Simulation summary

| formula | symmetry | case | method | remark | result |
|---|---|---|---|---|---|
| Mg | I4/mmm | (101) top surface, current along [11-1], single crystal with fully diffuse surfaces | r2SCAN + a Boltzmann size-effect model | in this method it relaxed into a higher symmetry; the lattice has imaginary phonons at 295 K in one or more functionals | thin-film resistivity at 295 K and 5 nm thickness 10.6 μΩ-cm; thin-film resistivity at 295 K and 10 nm thickness 7.12 μΩ-cm; thin-film resistivity at 295 K and 20 nm thickness 5.21 μΩ-cm |
| isolated neutral B–Ag atom pair | - | lowest electronic state found, spin-unrestricted | scalar-relativistic r2SCAN | - | net number of unpaired spins at a separation of 1.5 Å 0.00; net number of unpaired spins at a separation of 1.6 Å 0.00; net number of unpaired spins at a separation of 1.8 Å 0.00 |
| CHNH$_2$(ads) → CHNH(ads) + H(ads) on HfSi(210) (Si termination, b < c < a setting) | - | - | harmonic transition-state theory on r2SCAN+rVV10//rev-vdW-DF2 | the same calculation in rev-vdW-DF2 missed its lab check on barriers | log10 of the forward rate coefficient in s⁻¹ at 200 °C -0.8; log10 of the forward rate coefficient in s⁻¹ at 300 °C 1.7; log10 of the forward rate coefficient in s⁻¹ at 400 °C 3.4; log₁₀(k_−1/s⁻¹), reverse step, per site with θ = 1 for each reacting adsorbate, T = 300 °C 3.1 |
| underdense amorphous InGaZnO$_4$ of density 5.24 g/cm³ | - | Ga atom (bonded to 4 O; 3.50 Å from the defect) at an O vacancy holding one H (charge -1; as H on metal; the missing O was bonded to 2 In and 1 Ga; nearest metals In at 1.6 Å, In at 2.0 Å, In at 2.9 Å, In at 3.5 Å and Ga at 3.5 Å) | r²SCAN | such values missed their lab check; a learned potential made the glass; metals trap two of the electrons, and in HSE06 such forms are almost never as stable as charge +1 | ⁷¹Ga QCC (C_Q) -16.3 MHz; quadrupolar asymmetry 0.28 |
| isolated neutral C–Re atom pair | - | lowest electronic state found, classical scattering by the repulsive part of the potential, by centre-of-mass energy | scalar-relativistic ωB97M-V | not checked against measurements | MTCS at 100 eV 2.58 Å²; MTCS at 300 eV 1.59 Å²; MTCS at 1000 eV 0.794 Å²; MTCS at 3000 eV 0.373 Å² |
| tetragonal (P42/nmc) ZrO2 with Y on 6.25% of the cation sites and compensating vacancies on 1.56% of the O sites | - | stress-free, one quasi-random Zr30Y2O63 cell | HSE06 on r2SCAN+rVV10 geometries | the same calculation in r2SCAN+rVV10 missed its lab check | energy above the polar orthorhombic phase (Pca2_1) 4.4 meV per formula unit |
| (101) surface of α-cristobalite SiO$_2$ with 4.9 Q³ silanols/nm² | - | band of the Si-O stretch of OH bonded to Si (mixed with the motion of the slab's own bonds; one mode per cell) at the reacting site after the step O-HfCl3* + H2S → O-HfCl2(SH)* + HCl (earlier: HfCl4 binds at O-H and loses Cl as HCl), 1.6 nm² cell | PBEsol | not checked against measurements; the product may have lower forms | per-cell infrared absorption intensity for light polarized normal to the surface 43 km/mol |
| wurtzite AlN alloyed with Dy at 33.3% of the cation sites | - | stress-free, one quasi-random Al32Dy16N48 cell | r²SCAN | - | c-axis longitudinal acoustic velocity with piezoelectric stiffening 6.84 km/s |
| rutile-type TiO$_2$ with 2 substitutional Al on the Ti sublattice and 1 vacancy on the O sublattice per 8-formula-unit cell | - | lowest arrangement found, (100) film at -1% biaxial strain, space group P1, the ideal rutile cell's axes | PBEsol | the same calculation in PBEsol on the r2SCAN+rVV10 structure missed its lab check | clamped-ion permittivity ε$_∞$,a 5.56; optical dielectric constant along the b axis 5.46; high-frequency relative permittivity parallel to the c axis 6.47 |
| adsorbed CH$_3$NCH$_2$ on the Si-terminated (011) facet of PtSi (axes chosen so that b < a < c) | - | - | rev-vdW-DF2 | - | nearest-neighbour C_ads–Si_surf distance 1.96 Å; nearest-neighbour N_ads–Si_surf distance 1.74 Å; internal C-H bond length of the adsorbate 1.10 Å; longest C-N bond length in the adsorbate 1.49 Å |
| reaction AlH(CH3CH(CH3)O)* → Al(CH3CH(CH3)O)* + H* on Al-terminated γ-TiAl(110) | - | - | RPBE//rev-vdW-DF2 | - | E$_{TS}$ − E$_{IS}$, with the adsorbed reactant as initial state 0.54 eV |
| perovskite SrTiO$_3$:Y,Al (6 Y_Sr + 6 Al_Ti per 8 f.u.) | - | one quasi-random cell, stress-free, space group Pm, pseudocubic axes a ≤ b ≤ c, single domain at 0 K and fixed strain | PBEsol | the same calculation in r2SCAN+rVV10 missed its lab check; omits the quantum motion that keeps real SrTiO3 non-polar | avg. static dielectric constant κ 24.0; ε$_a$(0) 27.2; zero-frequency dielectric constant for E ∥ b 21.6; static dielectric constant along c 23.3 |
| beta-Si$_3$N$_4$ | - | Ge-C pair (Ge$_\text{Si}$–C$_\text{Si}$), charge 0, Cs symmetry, local vibrational mode: the 4th highest of 4, in a phonon gap | r²SCAN | may lie within the host's longitudinal optical band | tilt of the defect C atom's oscillation direction away from the c-axis 57 deg |
| polar orthorhombic (Pca21) HfO$_2$ with Ce on 37.5% of the cation sites | - | stress-free, one quasi-random Hf20Ce12O64 cell, single domain, axis 1 the long one and 3 along the polarization as counted from fluorite | HSE06 | not checked against measurements; the polar phase is strongly distorted; functionals disagree widely | piezoelectric strain coefficient d$_{33}$ 0.1 pm/V; d33,f piezo coefficient of a clamped thin film (c-axis direction) 0.30 pm/V |
| adsorbed SiF$_2$CH$_3$ on the Si-terminated (011) facet of IrSi (axes chosen so that b < a < c) | - | - | RPBE//rev-vdW-DF2 | the same calculation in rev-vdW-DF2 missed its lab check; some starts fell apart, so it may be short-lived | formation energy ΔE$_f$ with respect to gaseous CH$_4$, SiH$_4$, HF and H$_2$ -2.52 eV |
| diffusion of the Ni self-interstitial along the (101) twin boundary in MnP-type NiSi | - | - | RPBE | not checked against measurements | segregation energy referenced to the identical defect in bulk NiSi (negative values favor segregation) -1.38 eV |
| the gas-phase reaction In(NMe2)3 + NH3 → In(NH2)(NMe2)2 + HNMe2 | - | - | ωB97M-V//PBE0-D3(BJ) | not checked against measurements | molar enthalpy of reaction, Δ_rH_m, at 298 K -6.3 kJ/mol; Gibbs free energy change of the reaction at 298 K and 1 bar -20 kJ/mol; Gibbs free energy change of the reaction at 500 K and 1 bar -30 kJ/mol; Gibbs free energy change of the reaction at 700 K and 1 bar -41 kJ/mol |
| tetragonal GeO$_2$ | - | P$_\text{i}$ migration, path: the lowest for long-range travel, charge +3 | r²SCAN | not checked against measurements | migration barrier 2.95 eV; migration volume (positive if pressure raises the barrier) -0.6 Å^3; biaxial strain sensitivity of the activation energy for migration, (001) plane, tension positive 55 meV/%; smallest signed change in migration barrier per unit tensile strain over all orientations, uniaxial stress along [100] -37 meV/%; largest (most positive) strain coefficient of the migration energy among orientations, under uniaxial tension along [100] 67 meV/% |
| polar orthorhombic (Pca21) Hf0.5Zr0.5O2 with Dy on 6.25% of the cation sites and compensating vacancies on 1.56% of the O sites | - | stress-free, one quasi-random Hf15Zr15Dy2O63 cell | PBEsol | not checked against measurements | unit-cell parameter a 5.256 Å; b-axis lattice constant 5.051 Å; c-axis lattice parameter 5.085 Å |
| a-InGaZnO (In:Ga:Zn = 5:1:6) | - | In atom (bonded to 6 O; 2.77 Å from the defect) at interstitial H (charge -1; as a hydroxyl; nearest metals Zn at 2.3 Å, In at 2.6 Å, In at 2.8 Å, Zn at 2.9 Å and In at 2.9 Å) | r²SCAN | such values missed their lab check, which had only other elements; a learned potential made the glass; it may ionize in a larger cell; metals trap two of the electrons, and in HSE06 such forms are almost never as stable as charge +1 | ¹¹⁵In nuclear quadrupole coupling constant (C_Q) 240 MHz; quadrupolar asymmetry 0.80 |
| H/NiAl(110) with 13.0 H atoms nm⁻² adsorbed on the originally clean surface | - | removal of one surface atom as AlH3(g), 0.92 nm² cell | RPBE//r2SCAN+rVV10 | not checked against measurements; an upper bound | ΔE$_{rem}$ (minimum over sites found, any ligands supplied by the surface) 2.33 eV |
| gaseous BiI | - | - | PBE0-D3(BJ) | spin-orbit coupling is treated only roughly | interatomic distance between the central bismuth atom and the iodine atom of the ligand 2.767 Å; IAO charge on the central Bi 0.20 e; q(Bi) of the central atom from Bader analysis 0.36 e |
| Mo(CO)5 adsorbed on Mo(110) | - | - | rev-vdW-DF2 | - | shortest Mo(adsorbate)–Mo(surface) bond length 2.62 Å; nearest-neighbour C_ads–Mo_surf distance 2.07 Å; nearest-neighbour O_ads–Mo_surf distance 2.10 Å; longest Mo-C bond length in the adsorbate 2.62 Å; internal Mo-O bond length of the adsorbate 2.28 Å; longest C-O bond length in the adsorbate 1.36 Å |
| oxygen vacancy (V_O) close to the interface between amorphous ZrO$_2$ and amorphous Al$_2$O$_3$ | - | 1.8 Å into the amorphous ZrO2 from interface 1, total charge +1, reaction: H in the O vacancy → the vacancy + H on a nearby anion | r²SCAN | one path at one site in one model; an end point may not be fully relaxed; not checked against measurements | forward activation energy 3.13 eV |